Simulation summary

According to PBE0-D3(BJ)//ωB97X-D3(BJ), the MoCl5···SiCl3 pre-reaction complex for gas-phase abstraction leading to MoCl4 + SiCl4 (in the S = 1 spin state) (remark: not checked against measurements) has a ΔH_298 with respect to the isolated reactants of -15.3 kJ/mol.